Task: estimate the transition-state theory on rev-vdW-DF2//r2SCAN+rVV10 result for the reaction [C2H3O2]* + Hf(MeCp)2Me2 → Me* + [C2H3O2]Hf(MeCp)2Me* (Hf(MeCp)2Me2 = dimethylbis(methylcyclopentadienyl)hafnium) at a full inhibitor layer of acetic acid (bound by AcOH + OH* → C2H3O2* + H2O; 6.7 per nm²) on a-HfO2 with a surface OH coverage of 6.7 per nm² (1.19 nm² supercell, gas pressure 10 Pa) (remark: not checked against measurements; from a constrained structure, not a true saddle; one patch of a glass that a learned potential made; other bonds change too; the product can fall back, so it assumes a further step that takes 1 s; with estimated vibrations).
Answer: lg(r_net / s⁻¹) per site, competing pathways excluded, T = 150 °C -28.5, lg(r_net / s⁻¹) per site, competing pathways excluded, T = 250 °C -26.2 and lg(r_net / s⁻¹) per site, competing pathways excluded, T = 350 °C -24.6

Q: What does rev-vdW-DF2 give for adsorbed C2 on Ir(211)?
A: The adsorbate net charge from Bader charge analysis is -0.67 e, the work-function difference between the surface with and without the adsorbate, one adsorbate per 1.09 nm² is 0.06 eV and the highest unscaled harmonic adsorbate frequency ω_max is 1151 cm^-1.

Task: estimate the RPBE//r2SCAN+rVV10 result for the reaction HF(g) → HF(surface, split or whole) on rearranged form of fluorinated β-Ga2O3(010), with terminal F and bridging F, after adsorbing 4.4 HF per nm² (1.37 nm² cell) (remark: not checked against measurements; a rebuilt layer, which a real surface needn't reach).
Answer: cumulative average reaction energy up to this coverage, starting from zero -0.55 eV and mean ΔE_rxn from 2.9 nm⁻² up to this coverage -0.52 eV

Q: What does RPBE//rev-vdW-DF2 give for the reaction 9 CoSi2(s) + Co(tmeda)Cl2(g) → 1/2 Si3N4(s) + 10 CoSi(s) + 6 SiC(s) + 1/2 SiCl4(g) + 8 H2(g) (tmeda: tetramethylethylenediamine) (remark: this method missed its lab check, putting depositions too far uphill)?
A: The E_elec(products) − E_elec(reactants) is -3.70 eV, the Gibbs reaction energy at 200 °C, all gases at 1 bar each is -9.15 eV, the Gibbs reaction energy at 300 °C, all gases at 1 bar each is -9.92 eV and the Gibbs reaction energy at 400 °C, all gases at 1 bar each is -10.70 eV.

Task: estimate the transition-state theory on optB88-vdW//r2SCAN+rVV10 result for the reaction HfCl4 → HfCl3* + Cl* at a full inhibitor layer of pyridine (bound by pyridine → C5H4N* + ½ H2; 4.5 per nm²) on TiN(100) (clean surface) (1.78 nm² supercell, gas pressure 10 Pa) (remark: not checked against measurements; from a constrained structure, not a true saddle; other bonds change too; the inhibitors move aside, over an unknown barrier; the top may be a constrained point on the way into the layer; with estimated vibrations).
Answer: activation energy for reaction out of the adsorbed state from the Arrhenius equation at 250 °C 1.93 eV, base-10 logarithm of the unimolecular rate constant from the adsorbed state in s⁻¹ at 250 °C -5.6, common logarithm of the rate coefficient for the reverse process (per second) at 250 °C 1.6 and log10 of the site-normalised forward rate (s⁻¹) at 250 °C, reverse step neglected -14.1

Task: estimate the optB88-vdW//PBE0-D3(BJ) result for the gas-phase reaction RhCl(PF3)2 → RhCl(PF3) + PF3 (remark: not checked against measurements; spin-orbit coupling is treated only roughly; a ground state's spin is unsure).
Answer: ΔH_rxn at 298 K 227.9 kJ/mol

Task: estimate the r2SCAN+rVV10 result for the reaction Si-O + H2O → Si-OH + H-O of one molecule with one Si-O bond in phosphosilicate glass with one P to eight Si (modelled as Si32P4O74) (at one 1.62 Å bond picked as typical, with the attacked Si bonded to 4 O, and the leaving O to 2 Si at an angle of 148° to the bond, in the product) (remark: the glass is a bond-switching model).
Answer: attacked-Si Bader charge 3.26 e, leaving O Bader charge -1.46 e, net Bader charge on the reacting molecule's O -1.49 e and atoms-in-molecules (AIM) net charge of the transferred hydrogen 0.66 e

Task: estimate the r2SCAN+rVV10 result for the band of the Si-O stretch of OH bonded to Si (mixed with the motion of the slab's own bonds; one mode per cell) at the reacting site after the step O-HfCl3* + NH3 → O-HfCl2(NH2)* + HCl (earlier: HfCl4 binds at O-H and loses Cl as HCl) on hydroxylated α-cristobalite SiO2(101) (single silanols, 4.9 OH/nm²) (supercell cross-section 1.6 nm²) (remark: such values missed their lab check in r2SCAN+rVV10; the product may have lower forms).
Answer: harmonic frequency 971 cm^-1 and harmonic wavenumber with deuterium substituted for hydrogen 968 cm^-1

Task: estimate the scalar-relativistic r2SCAN result for a pair of neutral Na and Si atoms in vacuum (unrestricted formalism, lowest electronic state obtained).
Answer: net unpaired electron count at an internuclear distance of 0.1 Å 1, net unpaired electron count at an internuclear distance of 0.125 Å 1, net unpaired electron count at an internuclear distance of 0.15 Å 1, net unpaired electron count at an internuclear distance of 0.2 Å 1, net unpaired electron count at an internuclear distance of 0.25 Å 1 and net unpaired electron count at an internuclear distance of 0.3 Å 1

Task: estimate the LAK ΔSCF on r2SCAN geometries result for an O atom (of a hydroxyl; neighbours Ga at 1.86 Å (which has 4 O), Ga at 1.91 Å (4 O); H at 1.046 Å; 1.05 Å from the defect) at an O vacancy holding two H (charge +2; as one H on metal and a hydroxyl; the missing O was bonded to 1 In, 1 Ga and 1 Zn; nearest metals Zn at 1.9 Å, Ga at 2.0 Å, In at 2.5 Å, Ga at 2.7 Å and Ga at 3.1 Å) in amorphous InGaZnO4 (remark: a learned potential made the glass; without the cell's charged background, about 0.2 eV higher per unit of positive charge).
Answer: O 1s binding energy relative to the average for oxygen in the defect-free film 1.98 eV

Task: estimate the r2SCAN+rVV10 result for the reaction HfCl4 → HfCl3* + Cl* at a full inhibitor layer of butylamine (bound by BuNH2 → C4H10N* + ½ H2; 6.1 per nm²) on clean (110) facet of W (simulation cell cross-section 1.48 nm²) (remark: not checked against measurements; a higher saddle may lie on the way; from a constrained structure, not a true saddle; the top may be a constrained point on the way into the layer).
Answer: apparent barrier (transition state vs. separated reactants) 2.74 eV and change in transition-state energy on inhibition, inhibited minus uninhibited, most favourable site on each surface 5.76 eV

Q: What does transition-state theory on rev-vdW-DF2//r2SCAN+rVV10 give for the reaction N-H* + HfCp2Me2 → N-Hf(C5H5)2Me* + CH4 (HfCp2Me2 = bis(cyclopentadienyl)dimethylhafnium) on a-Si3N4 surface bearing 4.3 NH2 groups and 4.3 NH groups per nm² (1.16 nm² supercell, gas pressure 10 Pa) (remark: not checked against measurements; its edge-sharing tetrahedra may be unusually reactive; one patch of a glass that a learned potential made; the slab has a lower form)?
A: The Arrhenius activation energy for desorption of the gaseous product at 250 °C is 0.06 eV and the log10(k_des/s⁻¹) of the gaseous product at 250 °C is 12.9.